Computed values

[r2SCAN] Ba2AuZn3 [Fmmm], Cd_Au defect, sublattice concentration 1/4: a-axis length = 9.255 Å, cell length b = 9.195 Å, c = 16.04 Å, mean dopant-site bond length (CN = 3) = 2.767 Å, volumetric strain based on volume per atom = 1.218 %
[AM05] K2PdSSe [Cm] (remark: doubtful: it includes the strain energy of another functional's geometry): heat of formation = -0.86 eV atom⁻¹
[optB86b-vdW] W2Mo2S5Se3 [Cm]: calculated largest eigenvalue gap in the neighborhood of the Fermi level = 0.848 eV, calculated E_LUMO − E_HOMO = 0.848 eV
[r²SCAN+SOC] TaNbC2 [I41/amd], (001) slab, 8.9 Å thick layer (remark: doubtful: it includes the strain energy of another functional's geometry): surface energy σ = 1.60 J m-2